Relaxed structures from a DFT study of the asymmetric 43.2° grain boundary (5 -8 4)/(-10 -2 1) (Σ35) in L12 Al3Li

They can include metastable forms and reference structures, such as a clean host or a free molecule. Learned potentials proposed many of the starting structures, and made any amorphous part.

A form of the boundary (240 Al and 80 Li atoms), relaxed in r2SCAN:
320
Lattice="8.9464 0 -0.0089 0 18.3346 0.0091 -4.0318 -1.3901 32.1277" pbc="T T T"
Al 0 0 0
Li 4.473 9.167 0
Al 1.776 2.174 0.203
Al 6.261 11.333 0.191
Al 3.569 4.364 0.383
Li 8.054 13.528 0.381
Al 5.352 6.562 0.591
Al 0.898 15.721 0.568
Al 7.155 8.745 0.78
Li 2.687 17.904 0.759
Al 4.478 1.746 0.957
Al 0.009 10.912 0.955
Li 6.252 3.938 1.166
Al 1.796 13.1 1.156
Al 8.038 6.113 1.364
Al 3.583 15.281 1.359
Li 0.893 8.304 1.579
Al 5.38 17.476 1.589
Al 2.697 10.474 1.736
Al 7.154 1.305 1.761
Li 4.468 12.643 1.941
Al -0.026 3.486 1.955
Al 1.786 5.681 2.148
Al 6.28 14.844 2.129
Al 3.591 7.87 2.377
Li 8.066 17.031 2.363
Al 0.892 0.883 2.573
Al 5.375 10.038 2.591
Li 2.659 3.061 2.696
Al 7.154 12.199 2.713
Al 4.471 5.243 2.931
Al -0.006 14.398 2.892
Li 6.247 7.44 3.09
Al 1.794 16.613 3.092
Al 3.584 0.459 3.282
Al 8.064 9.607 3.328
Al 5.377 2.635 3.476
Li 0.922 11.793 3.469
Al 7.127 4.815 3.746
Al 2.709 13.962 3.697
Al -0.024 6.969 3.905
Li 4.508 16.144 3.873
Al 1.785 9.168 4.094
Al 6.266 -0.003 4.151
Li 8.011 2.171 4.303
Al 3.547 11.3 4.304
Al 5.379 13.504 4.416
Al 0.801 4.337 4.498
Li 2.684 6.54 4.661
Al 7.201 15.726 4.709
Al -0.017 17.923 4.994
Al 1.753 1.77 5.135
Al 4.394 8.763 5.093
Al 3.468 3.903 5.188
Al 8.054 13.072 5.204
Li 6.252 10.901 5.291
Li 0.935 15.304 5.272
Al 5.357 6.21 5.405
Al 7.212 8.318 5.569
Al 2.713 17.524 5.562
Al 4.458 1.37 5.788
Al 0.063 10.522 5.807
Al 6.185 3.506 6.038
Al 1.718 12.698 6.096
Al 3.588 14.898 6.176
Al 0.968 7.845 6.321
Al 5.387 17.038 6.443
Al 4.274 12.343 6.634
Li 7.73 5.92 6.85
Al -0.164 3.033 6.876
Al 1.607 5.232 6.909
Li 6.204 14.349 6.868
Al 7.983 16.76 7.435
Al 0.876 0.555 7.543
Al 4.312 4.915 7.488
Al 3.361 7.451 7.52
Al -0.087 14.238 7.464
Li 6.756 1.023 7.584
Li 2.374 10.198 7.743
Al 1.797 16.268 7.677
Li 5.86 8.476 7.86
Al 3.738 0.103 8.069
Li 2.653 2.743 8.102
Al -0.436 9.219 8.082
Li 7.749 11.894 8.354
Al 5.083 11.065 8.683
Al 6.231 3.683 8.815
Al 1.575 12.787 8.936
Li 4.256 13.825 9.005
Al -0.096 4.617 9.084
Al 2.471 5.486 9.416
Al 7.009 14.56 9.414
Al 5.183 6.343 9.544
Li 5.957 17.162 9.504
Al -1.141 7.123 9.631
Al 1.529 8.05 9.692
Li 0.651 15.355 9.784
Al 3.269 16.33 9.815
Al -0.26 -0.394 9.941
Al 4.137 8.912 9.971
Li 2.298 0.693 10.225
Al 5.103 1.501 10.21
Al 6.888 9.788 10.216
Al 0.641 10.643 10.325
Li -1.018 2.285 10.405
Al 3.311 11.527 10.629
Al 6.022 12.41 10.823
Al 1.539 3.323 10.874
Li 4.254 4.097 10.924
Al -0.255 13.198 11.04
Al 6.942 4.978 11.187
Al 2.465 14.103 11.24
Li 0.637 5.944 11.434
Al 5.119 15.059 11.372
Al 3.348 6.787 11.612
Al -1.171 15.917 11.628
Li 6.036 7.643 11.802
Al 1.527 16.809 11.832
Al -0.241 8.499 11.936
Al 4.231 17.691 11.932
Al 6.885 0.196 12.017
Li 2.417 9.355 12.147
Al 0.618 1.07 12.324
Al 5.109 10.228 12.371
Al 3.363 1.94 12.471
Li -1.144 11.085 12.575
Al 6.034 2.785 12.659
Al 1.544 11.946 12.772
Al -0.241 3.682 12.925
Li 4.232 12.856 12.975
Al 2.446 4.565 13.125
Al 6.909 13.721 13.169
Al 5.127 5.422 13.306
Li 0.643 14.591 13.351
Al -1.141 6.301 13.528
Al 3.338 15.485 13.545
Al 1.542 7.188 13.728
Li 6.006 16.359 13.719
Al 4.233 8.053 13.938
Al -0.26 17.227 13.923
Li 2.448 -0.232 14.102
Al 6.918 8.925 14.119
Al 5.139 0.63 14.271
Al 0.646 9.791 14.316
Li -1.14 1.487 14.462
Al 3.336 10.667 14.524
Al 1.547 2.365 14.663
Al 6.016 11.534 14.725
Li 4.234 3.227 14.84
Al -0.246 12.416 14.921
Al 6.909 4.098 15.053
Al 2.435 13.291 15.105
Li 0.654 4.979 15.267
Al 5.126 14.165 15.307
Al 3.345 5.862 15.464
Al -1.14 15.037 15.502
Li 6.024 6.729 15.658
Al 1.544 15.901 15.693
Al -0.247 7.61 15.86
Al 4.227 16.775 15.875
Al 6.915 -0.687 16.053
Li 2.441 8.48 16.062
Al 0.655 0.185 16.25
Al 5.13 9.351 16.264
Al 3.339 1.06 16.432
Li -1.141 10.231 16.466
Al 6.023 1.924 16.623
Al 1.538 11.099 16.661
Al -0.243 2.795 16.818
Li 4.229 11.981 16.858
Al 2.447 3.67 17.019
Al -2.027 12.862 17.071
Al 5.129 4.544 17.204
Li 0.649 13.734 17.284
Al -1.133 5.427 17.399
Al 3.335 14.595 17.461
Al 1.547 6.294 17.6
Li 6.023 15.473 17.662
Al 4.236 7.169 17.808
Al -0.256 16.331 17.853
Al -2.036 8.035 18.005
Li 2.435 17.192 18.022
Al 5.143 -0.266 18.202
Al 0.65 8.908 18.186
Li -1.123 0.602 18.405
Al 3.34 9.772 18.397
Al 1.545 1.476 18.579
Al 6.024 10.659 18.596
Li 4.24 2.37 18.774
Al -0.244 11.538 18.819
Al -2.027 3.24 18.955
Al 2.436 12.396 18.999
Li 0.651 4.104 19.149
Al 5.124 13.278 19.199
Al 3.339 5.014 19.352
Li 6.026 5.876 19.549
Al -1.152 14.176 19.466
Al 1.519 15.02 19.653
Al -0.226 6.733 19.753
Al 4.265 15.89 19.801
Li 2.465 7.605 19.978
Al -2.002 16.765 20.107
Al 0.652 -0.73 20.192
Al 5.124 8.461 20.189
Al 3.356 0.151 20.292
Li -1.153 9.317 20.323
Al 6.053 1.043 20.496
Al 1.534 10.173 20.512
Li 4.245 11.017 20.691
Al -0.236 1.901 20.753
Al 2.418 2.857 20.884
Al -2.059 11.982 20.938
Al 5.138 3.762 21.085
Li 0.629 12.863 21.2
Al 3.344 13.638 21.25
Al -1.139 4.55 21.302
Al 1.572 5.433 21.496
Li 5.901 14.675 21.719
Al 4.242 6.318 21.8
Al -2.006 7.173 21.908
Al -0.22 15.459 21.915
Li 2.585 16.267 21.9
Al 0.746 8.048 22.153
Al 5.143 17.354 22.183
Al 1.613 0.63 22.309
Li 4.232 1.605 22.34
Al 3.354 8.911 22.432
Al 6.023 9.837 22.493
Li -1.074 -0.201 22.62
Al -0.3 10.617 22.58
Al -2.126 2.401 22.711
Al 2.412 11.474 22.708
Al 4.979 12.343 23.041
Li 0.627 3.135 23.119
Al 3.308 4.173 23.188
Al -1.348 13.278 23.31
Al -0.2 5.895 23.441
Li -2.866 5.066 23.771
Al 5.319 7.741 24.042
Li 2.23 14.217 24.022
Al 1.145 16.857 24.055
Li -0.977 8.484 24.264
Al 3.086 0.693 24.447
Li 2.508 6.763 24.382
Li -1.873 15.938 24.54
Al 1.522 9.509 24.604
Al 0.571 12.046 24.637
Al 4.006 16.405 24.581
Al 5.846 0.201 24.681
Al 4.97 2.723 24.661
Al 3.276 11.729 25.216
Al 5.047 13.927 25.248
Li -1.322 2.612 25.256
Li -2.848 11.041 25.274
Al 0.608 4.617 25.49
Al -0.505 -0.078 25.682
Al 3.914 9.115 25.803
Al 1.294 2.063 25.948
Al 3.164 4.262 26.029
Al -1.302 13.455 26.087
Al 4.819 6.438 26.318
Al 0.425 15.59 26.336
Al 2.17 -0.563 26.562
Al -2.329 8.642 26.555
Al -0.475 10.75 26.72
Li -1.369 6.059 26.833
Li 3.948 1.656 26.852
Al -3.171 3.889 26.92
Al 1.414 13.058 26.936
Al 0.488 8.198 27.031
Al 3.13 15.191 26.99
Al 4.899 -0.962 27.131
Al -2.318 1.235 27.415
Li 2.199 10.421 27.464
Al 4.082 12.623 27.626
Al -0.496 3.456 27.708
Al 1.335 5.661 27.821
Li -3.128 14.789 27.821
Al 3.098 7.793 28.031
Al -1.383 16.964 27.974
Al 4.907 9.992 28.22
Li 0.375 0.817 28.252
Al 2.174 2.998 28.428
Al -2.244 12.145 28.378
Al -0.494 14.326 28.648
Li 3.96 5.168 28.656
Al -3.181 7.354 28.796
Al 1.299 16.501 28.843
Al 3.088 0.347 29.033
Li -1.365 9.52 29.035
Al 4.889 2.562 29.232
Al 0.412 11.718 29.193
Al -2.271 4.762 29.411
Li 2.224 13.899 29.428
Al -0.492 6.922 29.533
Al 3.99 16.077 29.551
Al 1.292 9.091 29.747
Li -3.183 -0.07 29.762
Al -1.397 2.116 29.996
Al 3.096 11.279 29.976
Li 0.415 4.318 30.183
Al 4.909 13.475 30.17
Al 2.186 6.487 30.388
Al -2.271 15.656 30.364
Al -0.497 -0.515 30.535
Li 3.99 8.657 30.545
Al 1.3 1.68 30.765
Al -3.155 10.848 30.76
Al 3.087 3.86 30.968
Li -1.369 13.022 30.958
Al 4.874 6.048 31.169
Al 0.404 15.215 31.167
Al -2.272 8.216 31.344
Li 2.196 -0.944 31.366
Al -0.469 10.399 31.533
Al 3.985 1.239 31.557
Li -3.172 3.432 31.743
Al 1.313 12.597 31.741
Al -1.378 5.627 31.934
Al 3.107 14.786 31.921

A form of the boundary (240 Al and 80 Li atoms), relaxed in r2SCAN:
320
Lattice="8.9464 0 -0.0097 0 18.3346 0.0098 -3.9374 -1.4264 32.1152" pbc="T T T"
Al 0 0 0
Li 4.473 9.167 0
Al 1.777 2.175 0.195
Al 6.257 11.332 0.195
Al 3.566 4.37 0.381
Li 8.057 13.528 0.39
Al 5.355 6.562 0.591
Al 0.904 15.72 0.57
Al 7.153 8.739 0.782
Li 2.689 17.907 0.769
Al 4.477 1.748 0.951
Al 0.008 10.908 0.964
Li 6.248 3.934 1.174
Al 1.798 13.098 1.158
Al 8.04 6.116 1.355
Al 3.585 15.277 1.358
Li 0.89 8.301 1.577
Al 5.383 17.469 1.58
Al 2.694 10.471 1.738
Al 7.157 1.307 1.756
Li 4.469 12.641 1.944
Al -0.024 3.486 1.951
Al 1.785 5.678 2.139
Al 6.283 14.843 2.133
Al 3.584 7.87 2.372
Li 8.067 17.033 2.362
Al 0.891 0.883 2.561
Al 5.372 10.039 2.595
Li 2.667 3.053 2.694
Al 7.155 12.197 2.725
Al 4.468 5.239 2.929
Al 0.004 14.399 2.895
Li 6.24 7.446 3.11
Al 1.799 16.614 3.087
Al 3.587 0.463 3.282
Al 8.064 9.61 3.331
Al 5.381 2.623 3.497
Li 0.929 11.793 3.473
Al 7.131 4.836 3.717
Al 2.717 13.961 3.704
Al -0.017 6.972 3.904
Li 4.507 16.154 3.871
Al 6.268 -0.001 4.131
Al 1.795 9.166 4.103
Li 8.004 2.169 4.305
Al 3.555 11.303 4.319
Al 5.384 13.509 4.421
Al 0.791 4.335 4.496
Li 2.682 6.528 4.65
Al 7.201 15.732 4.699
Al -0.021 17.927 4.99
Al 1.741 1.772 5.108
Al 4.417 8.751 5.098
Al 3.476 3.895 5.173
Al 8.058 13.081 5.206
Li 6.246 10.905 5.331
Li 0.942 15.32 5.274
Al 5.352 6.198 5.416
Al 7.216 8.32 5.583
Al 2.717 17.556 5.568
Li 4.46 1.372 5.788
Al 0.078 10.523 5.803
Al 6.22 3.57 5.992
Al 1.719 12.697 6.082
Al 3.602 14.928 6.184
Al 0.991 7.837 6.333
Al 5.394 17.054 6.421
Al 4.269 12.376 6.649
Li 7.747 5.913 6.841
Al -0.168 3.034 6.879
Al 1.624 5.222 6.899
Li 6.218 14.383 6.876
Al 7.988 16.753 7.417
Al 0.904 0.557 7.531
Al 4.314 4.835 7.494
Al 3.418 7.421 7.49
Al -0.058 14.237 7.465
Li 6.816 0.993 7.593
Li 2.43 10.195 7.706
Al 1.794 16.277 7.683
Al 5.923 8.446 7.873
Al 3.729 0.041 8.097
Al -0.387 9.243 8.092
Li 2.604 2.744 8.156
Li 7.815 11.907 8.397
Al 5.159 11.012 8.62
Al 6.293 3.644 8.77
Al 1.635 12.775 8.919
Li 4.31 13.799 9.023
Al -0.057 4.606 9.083
Al 2.512 5.481 9.402
Al 7.054 14.539 9.421
Al 5.239 6.332 9.498
Li 5.992 17.134 9.51
Al -1.086 7.117 9.624
Al 1.594 8.046 9.673
Li 0.698 15.323 9.793
Al 3.305 16.305 9.808
Al -0.222 -0.426 9.918
Al 4.188 8.902 9.993
Li 2.322 0.677 10.232
Al 5.128 1.483 10.178
Al 6.949 9.772 10.241
Al 0.702 10.625 10.317
Li -0.976 2.257 10.386
Al 3.381 11.497 10.604
Al 6.07 12.37 10.802
Al 1.575 3.307 10.878
Li 4.295 4.078 10.897
Al -0.202 13.172 11.035
Al 6.984 4.964 11.166
Al 2.515 14.078 11.234
Li 0.691 5.93 11.425
Al 5.163 15.04 11.372
Al 3.398 6.769 11.598
Al -1.126 15.897 11.628
Li 6.081 7.616 11.801
Al 1.571 16.786 11.831
Al -0.186 8.484 11.941
Al 4.272 17.671 11.923
Al 6.924 0.176 12.003
Li 2.463 9.335 12.154
Al 0.652 1.051 12.319
Al 5.155 10.212 12.372
Al 3.408 1.924 12.46
Al 6.076 2.767 12.639
Li -1.092 11.071 12.584
Al 1.598 11.924 12.768
Al -0.205 3.664 12.917
Li 4.288 12.834 12.958
Al 2.489 4.549 13.118
Al 6.96 13.702 13.164
Al 5.168 5.4 13.296
Li 0.693 14.572 13.347
Al -1.098 6.281 13.518
Al 3.384 15.464 13.542
Al 1.588 7.169 13.726
Li 6.051 16.341 13.716
Al 4.279 8.035 13.93
Al -0.215 17.209 13.919
Li 2.493 -0.248 14.096
Al 6.967 8.907 14.111
Al 5.182 0.613 14.259
Al 0.697 9.776 14.318
Li -1.101 1.467 14.455
Al 3.386 10.649 14.523
Al 1.588 2.351 14.655
Al 6.065 11.517 14.725
Li 4.276 3.207 14.831
Al -0.194 12.399 14.916
Al 6.95 4.08 15.042
Al 2.487 13.274 15.097
Li 0.695 4.961 15.26
Al 5.173 14.148 15.301
Al 3.391 5.843 15.457
Al -1.092 15.017 15.497
Li 6.069 6.712 15.651
Al 1.591 15.884 15.687
Al -0.201 7.591 15.852
Al 4.273 16.757 15.868
Al 6.96 -0.705 16.046
Li 2.487 8.463 16.056
Al 0.701 0.168 16.244
Al 5.175 9.334 16.26
Al 3.384 1.042 16.425
Li -1.095 10.213 16.461
Al 6.066 1.908 16.615
Al 1.584 11.082 16.655
Al -0.198 2.778 16.81
Li 4.279 11.965 16.852
Al 2.487 3.651 17.014
Al -1.975 12.845 17.07
Al 5.169 4.527 17.195
Li 0.698 13.718 17.281
Al -1.09 5.408 17.387
Al 3.386 14.574 17.457
Al 1.588 6.276 17.589
Li 6.075 15.458 17.657
Al 4.277 7.15 17.794
Al -0.208 16.313 17.853
Al -1.992 8.018 18
Li 2.481 17.173 18.016
Al 5.189 -0.284 18.193
Al 0.695 8.89 18.181
Li -1.077 0.584 18.396
Al 3.387 9.756 18.386
Al 1.59 1.462 18.569
Al 6.072 10.645 18.593
Li 4.281 2.354 18.765
Al -0.194 11.525 18.815
Al -1.986 3.224 18.947
Al 2.486 12.376 18.994
Li 0.686 4.092 19.154
Al 5.179 13.261 19.194
Al 3.376 5.001 19.343
Li 6.066 5.855 19.527
Al -1.102 14.158 19.473
Al -0.181 6.713 19.74
Al 1.566 15.001 19.651
Al 4.322 15.874 19.793
Li 2.511 7.59 19.958
Al -1.95 16.75 20.109
Al 0.702 -0.745 20.188
Al 5.16 8.441 20.17
Al 3.403 0.139 20.281
Li -1.107 9.31 20.311
Al 6.1 1.029 20.483
Al 1.577 10.156 20.514
Al -0.189 1.885 20.739
Li 4.283 10.995 20.687
Al 2.46 2.847 20.878
Al -2.01 11.961 20.946
Al 5.176 3.754 21.076
Li 0.679 12.848 21.215
Al 3.399 13.618 21.233
Al -1.096 4.556 21.31
Al 1.593 5.428 21.507
Li 5.951 14.668 21.725
Al 4.272 6.301 21.794
Al -1.975 7.153 21.87
Al -0.154 15.442 21.933
Li 2.652 16.248 21.88
Al 0.786 8.023 22.119
Al 5.196 -0.983 22.184
Al 1.67 0.621 22.303
Li 4.276 1.602 22.319
Al 3.38 8.88 22.438
Al 6.06 9.808 22.487
Li -1.018 -0.209 22.602
Al -0.265 10.594 22.614
Al -2.08 2.386 22.691
Al 2.462 11.444 22.71
Al 5.031 12.32 23.028
Li 0.664 3.126 23.088
Al 3.339 4.15 23.192
Al -1.319 13.282 23.341
Al -0.185 5.913 23.492
Li -2.84 5.018 23.715
Al 5.361 7.682 24.02
Li 2.37 14.182 23.956
Al 1.245 16.884 24.015
Al -0.948 8.479 24.238
Al 3.18 0.648 24.428
Li 2.544 6.73 24.405
Li -1.842 15.932 24.519
Al 5.032 2.688 24.646
Al 1.556 9.504 24.622
Al 0.66 12.09 24.618
Al 4.07 16.369 24.58
Al -3.014 0.173 24.694
Li -1.244 2.542 25.235
Al 3.35 11.704 25.213
Al 5.143 13.891 25.233
Li -2.773 11.012 25.27
Al 0.705 4.55 25.462
Al -0.419 -0.129 25.69
Al 3.983 9.088 25.778
Al 1.373 1.997 25.927
Al 3.256 4.228 26.03
Al -1.246 13.355 26.119
Al 4.896 6.403 26.309
Li 0.514 15.553 26.323
Al 2.257 -0.631 26.543
Al -2.241 8.605 26.529
Al -0.377 10.727 26.696
Li 4.032 1.606 26.838
Li -1.272 6.02 26.781
Al -3.083 3.844 26.906
Al 1.498 13.031 26.939
Al 0.558 8.174 27.014
Al 3.233 15.153 27.003
Al 4.995 -1.002 27.122
Al -2.227 1.193 27.413
Li 2.292 10.398 27.461
Al 4.183 12.591 27.615
Al -0.409 3.417 27.69
Al 1.419 5.623 27.793
Li -3.03 14.757 27.807
Al 3.179 7.759 28.008
Al -1.293 16.927 27.981
Li 0.467 0.771 28.241
Al 4.991 9.953 28.207
Al 2.257 2.964 28.408
Al -2.157 12.09 28.395
Li 4.045 5.133 28.639
Al -0.407 14.302 28.615
Al -3.09 7.315 28.78
Al 1.387 16.462 28.829
Al 3.176 0.311 29.024
Li -1.265 9.479 29.002
Al 4.971 2.527 29.217
Al 0.506 11.686 29.182
Al -2.181 4.729 29.387
Li 2.307 13.872 29.418
Al -0.398 6.886 29.517
Al 4.083 16.042 29.55
Li -3.093 -0.107 29.75
Al 1.39 9.055 29.739
Al -1.309 2.082 29.978
Al 3.19 11.247 29.972
Li 0.505 4.284 30.167
Al 4.998 13.439 30.161
Al 2.281 6.454 30.373
Al -2.183 15.618 30.355
Al -0.408 -0.544 30.531
Li 4.084 8.624 30.534
Al 1.389 1.649 30.754
Al -3.065 10.81 30.757
Li -1.274 12.992 30.938
Al 3.176 3.827 30.953
Al 4.966 6.018 31.148
Al 0.498 15.177 31.161
Li 2.285 -0.982 31.342
Al -2.179 8.186 31.33
Al 4.071 1.205 31.542
Al -0.381 10.364 31.521
Li -3.082 3.398 31.722
Al 1.408 12.556 31.731
Al -1.283 5.593 31.917
Al 3.198 14.75 31.916

A form of the boundary (240 Al and 80 Li atoms), relaxed in r2SCAN:
320
Lattice="8.9464 0 -0.0084 0 18.3346 -0.0023 -4.0395 -1.4247 32.1309" pbc="T T T"
Al 0 0 0
Li 4.473 9.167 0
Al 1.777 2.175 0.2
Al 6.26 11.332 0.192
Al 3.567 4.367 0.385
Li 8.056 13.527 0.384
Al 5.352 6.561 0.592
Al 0.901 15.721 0.569
Al 7.155 8.744 0.781
Li 2.689 17.907 0.769
Al 4.475 1.747 0.954
Al 0.008 10.91 0.96
Li 6.247 3.931 1.176
Al 1.798 13.1 1.156
Al 8.04 6.113 1.357
Al 3.58 15.276 1.355
Li 0.894 8.303 1.578
Al 5.381 17.471 1.579
Al 2.696 10.474 1.737
Al 7.158 1.307 1.756
Li 4.469 12.644 1.942
Al -0.023 3.484 1.955
Al 1.789 5.681 2.147
Al 6.28 14.841 2.126
Al 3.59 7.871 2.379
Li 8.064 17.032 2.357
Al 0.888 0.884 2.562
Al 5.372 10.038 2.595
Li 2.666 3.053 2.701
Al 7.152 12.196 2.716
Al 4.47 5.237 2.936
Al -0.004 14.396 2.89
Li 6.247 7.44 3.089
Al 1.792 16.612 3.087
Al 3.583 0.461 3.285
Al 8.063 9.606 3.33
Al 5.378 2.622 3.503
Li 0.922 11.794 3.471
Al 7.134 4.832 3.72
Al 2.708 13.965 3.7
Al -0.018 6.971 3.902
Li 4.499 16.154 3.861
Al 6.264 -0.003 4.126
Al 1.787 9.17 4.099
Li 8.001 2.169 4.311
Al 3.546 11.309 4.311
Al 5.381 13.51 4.417
Al 0.792 4.335 4.5
Li 2.688 6.529 4.662
Al 7.195 15.726 4.689
Al -0.023 17.921 4.98
Al 1.736 1.769 5.121
Al 4.395 8.76 5.101
Al 3.472 3.888 5.184
Al 8.049 13.074 5.203
Li 6.246 10.898 5.298
Li 0.928 15.31 5.27
Al 5.363 6.209 5.407
Al 7.216 8.316 5.568
Al 2.702 17.556 5.574
Li 4.456 1.361 5.79
Al 0.061 10.522 5.807
Al 6.213 3.571 6.005
Al 1.715 12.701 6.093
Al 3.591 14.925 6.177
Al 0.974 7.838 6.322
Al 5.393 17.047 6.404
Al 4.277 12.365 6.642
Li 7.749 5.916 6.841
Al -0.178 3.023 6.889
Al 1.617 5.22 6.905
Li 6.202 14.389 6.869
Al 7.972 16.756 7.405
Al 0.886 0.549 7.547
Al 4.31 4.878 7.484
Al 3.367 7.429 7.524
Al -0.091 14.23 7.467
Li 6.782 0.987 7.629
Li 2.385 10.182 7.719
Al 1.765 16.257 7.672
Li 5.86 8.466 7.856
Al 3.733 0.026 8.102
Li 2.632 2.733 8.148
Al -0.433 9.21 8.08
Li 7.743 11.883 8.36
Al 5.077 11.053 8.679
Al 6.243 3.646 8.786
Al 1.574 12.768 8.935
Li 4.252 13.812 9.016
Al -0.096 4.612 9.081
Al 2.479 5.467 9.413
Al 7.008 14.533 9.423
Al 5.184 6.325 9.53
Li 5.956 17.119 9.511
Al -1.143 7.109 9.626
Al 1.528 8.03 9.687
Li 0.649 15.328 9.791
Al 3.244 16.335 9.817
Al -0.274 -0.422 9.922
Al 4.134 8.894 9.967
Al 2.232 0.709 10.179
Al 5.092 1.469 10.19
Al 6.883 9.769 10.215
Al 0.64 10.62 10.321
Li -1.025 2.273 10.414
Al 3.31 11.505 10.631
Al 1.551 3.279 10.832
Al 6.016 12.389 10.827
Li 4.27 4.08 10.918
Al -0.257 13.172 11.044
Al 6.943 4.953 11.176
Al 2.461 14.081 11.243
Li 0.641 5.918 11.427
Al 5.108 15.042 11.377
Al 3.351 6.763 11.609
Al -1.17 15.897 11.634
Li 6.033 7.618 11.797
Al 1.521 16.799 11.838
Al -0.243 8.47 11.931
Al 4.224 17.674 11.933
Al 6.89 0.171 12.016
Li 2.414 9.326 12.146
Al 0.605 1.042 12.361
Al 5.104 10.2 12.374
Al 3.364 1.903 12.474
Al 6.037 2.755 12.649
Li -1.145 11.054 12.576
Al 1.543 11.916 12.775
Al -0.232 3.649 12.91
Li 4.228 12.827 12.975
Al 2.45 4.519 13.107
Al 6.905 13.688 13.17
Al 5.126 5.393 13.302
Li 0.639 14.558 13.353
Al -1.14 6.273 13.52
Al 3.337 15.459 13.543
Al 1.542 7.16 13.724
Li 6.008 16.329 13.721
Al 4.233 8.024 13.936
Al -0.268 17.198 13.933
Li 2.446 -0.268 14.122
Al 6.919 8.895 14.119
Al 5.137 0.603 14.273
Al 0.649 9.765 14.321
Li -1.147 1.465 14.478
Al 3.333 10.635 14.528
Al 1.551 2.341 14.668
Al 6.011 11.501 14.729
Li 4.236 3.206 14.848
Al -0.255 12.385 14.925
Al 6.911 4.072 15.053
Al 2.431 13.261 15.102
Li 0.658 4.951 15.253
Al 5.115 14.133 15.304
Al 3.344 5.836 15.467
Al -1.146 15.004 15.504
Li 6.022 6.701 15.657
Al 1.539 15.87 15.692
Al -0.25 7.582 15.861
Al 4.225 16.745 15.873
Li 2.438 8.453 16.063
Al 6.911 17.62 16.053
Al 0.651 0.161 16.254
Al 5.127 9.324 16.265
Al 3.338 1.036 16.434
Li -1.145 10.205 16.469
Al 6.023 1.902 16.622
Al 1.532 11.07 16.66
Al -0.239 2.773 16.823
Li 4.219 11.955 16.874
Al 2.445 3.645 17.025
Al -2.035 12.834 17.074
Al 5.131 4.521 17.202
Li 0.64 13.7 17.279
Al -1.135 5.405 17.398
Al 3.326 14.564 17.459
Al 1.544 6.271 17.599
Li 6.024 15.441 17.649
Al 4.228 7.141 17.806
Al -0.26 16.303 17.854
Al -2.042 8.011 18.008
Li 2.43 17.173 18.004
Al 5.145 -0.293 18.194
Al 0.644 8.882 18.191
Li -1.131 0.577 18.406
Al 3.334 9.746 18.403
Al 1.54 1.447 18.583
Al 6.016 10.633 18.606
Li 4.237 2.347 18.774
Al -0.249 11.513 18.825
Al -2.029 3.218 18.957
Al 2.426 12.387 19.02
Li 0.649 4.079 19.152
Al 5.108 13.257 19.216
Al 3.334 4.99 19.352
Al -1.16 14.151 19.477
Li 6.022 5.852 19.551
Al 1.512 15.003 19.653
Al -0.227 6.705 19.753
Al 4.271 15.864 19.766
Li 2.463 7.58 19.981
Al -2.013 16.735 20.111
Al 0.652 -0.768 20.194
Al 5.12 8.436 20.195
Al 3.355 0.107 20.289
Li -1.156 9.288 20.33
Al 6.047 1.009 20.492
Al 1.526 10.143 20.518
Li 4.235 10.988 20.7
Al -0.232 1.863 20.75
Al 2.415 2.825 20.884
Al -2.066 11.953 20.951
Al 5.133 3.734 21.083
Li 0.607 12.826 21.209
Al -1.139 4.517 21.3
Al 3.326 13.626 21.295
Al 1.566 5.401 21.495
Li 5.902 14.633 21.712
Al 4.236 6.286 21.806
Al -2.007 7.136 21.912
Al -0.215 15.437 21.937
Al 2.644 16.197 21.948
Al 0.743 8.012 22.16
Al 5.15 17.328 22.205
Al 1.632 0.571 22.31
Li 4.228 1.578 22.335
Al 3.349 8.876 22.44
Al 6.019 9.797 22.5
Li -1.079 -0.213 22.615
Al -0.308 10.581 22.597
Al -2.131 2.373 22.704
Al 2.398 11.439 22.714
Al 4.973 12.294 23.046
Li 0.624 3.094 23.111
Al 3.303 4.138 23.192
Al -1.366 13.26 23.341
Al -0.2 5.853 23.448
Li -2.866 5.023 23.767
Al 5.31 7.696 24.046
Li 2.245 14.173 23.979
Al 1.144 16.88 24.025
Li -0.984 8.439 24.271
Li 2.492 6.724 24.408
Al 3.111 0.649 24.455
Li -1.905 15.919 24.498
Al 1.51 9.476 24.603
Al 0.567 12.028 24.643
Al 3.991 16.357 24.58
Al -3.095 0.15 24.722
Al 4.968 2.676 24.66
Al 3.26 11.686 25.221
Al 5.054 13.883 25.238
Li -1.326 2.517 25.258
Li -2.872 10.99 25.286
Al 0.6 4.541 25.485
Al -0.517 -0.141 25.723
Al 3.902 9.068 25.805
Al 1.286 1.981 25.95
Al 3.162 4.205 26.034
Al -1.336 13.335 26.121
Al 4.815 6.384 26.32
Li 0.421 15.544 26.337
Al 2.175 -0.65 26.553
Al -2.339 8.59 26.559
Al -0.486 10.697 26.72
Li -1.369 6.008 26.829
Li 3.949 1.596 26.856
Al -3.173 3.832 26.924
Al 1.404 13.018 26.943
Al 0.481 8.145 27.026
Al 3.14 15.137 27.006
Al 4.9 -1.015 27.147
Al -2.318 1.18 27.438
Li 2.189 10.377 27.464
Al 4.085 12.571 27.627
Al -0.504 3.395 27.71
Al 1.33 5.597 27.816
Li -3.124 14.737 27.816
Al 3.089 7.736 28.028
Al -1.388 16.909 28.001
Al 4.894 9.935 28.225
Li 0.377 0.752 28.266
Al 2.168 2.941 28.427
Al -2.257 12.074 28.407
Al -0.502 14.284 28.624
Li 3.954 5.112 28.656
Al -3.187 7.3 28.797
Al 1.294 16.445 28.842
Al 3.084 0.294 29.04
Li -1.37 9.466 29.038
Al 4.88 2.51 29.237
Al 0.407 11.669 29.191
Al -2.276 4.71 29.411
Li 2.211 13.853 29.426
Al -0.496 6.868 29.532
Al 3.989 16.022 29.565
Al 1.287 9.035 29.748
Li -3.188 -0.126 29.77
Al -1.404 2.065 30
Al 3.087 11.225 29.98
Li 0.408 4.262 30.185
Al 4.899 13.422 30.172
Al 2.18 6.432 30.39
Al -2.281 15.599 30.371
Al -0.504 -0.565 30.548
Li 3.983 8.603 30.548
Al 1.296 1.63 30.772
Al -3.163 10.793 30.77
Al 3.078 3.806 30.971
Li -1.371 12.975 30.951
Al 4.869 5.996 31.167
Al 0.401 15.159 31.173
Al -2.278 8.161 31.346
Li 2.187 -1.001 31.358
Al -0.476 10.345 31.535
Al 3.975 1.185 31.558
Li -3.179 3.379 31.743
Al 1.31 12.539 31.742
Al -1.383 5.574 31.935
Al 3.099 14.731 31.926
